First-principles data

Within SevenNet-0+D3(BJ) (machine-learned potential), a neutral Ge-on-Hf antisite (Ge_{Hf}) (site 1 of 2) in Hf2GeSiO8 (I-4, no. 82) (24-atom cell, μ_i = μ_i(pure element)) is found to have a formation enthalpy of 7.7 eV.